Computed values

Compound & System & Functional & Cr 3d share of the extra electron's orbital in the relaxed anion [%] & O 2p share of the extra electron's orbital in the relaxed anion [%] & Share of the extra electron's orbital in the relaxed anion that lies outside the free atoms' occupied shells [%] & Root-mean-square radius of the extra electron's orbital in the relaxed anion [Å] \\
\hline
gaseous CrO2H2 & name: dihydridodioxochromium & ωB97M-V//ωB97X-D3(BJ) & 78 & 16 & 4 & 1.1 \\
gaseous CrO2Me2 & name: dimethyldioxochromium & ωB97M-V//ωB97X-D3(BJ) & 74 & 15 & 5 & 1.2 \\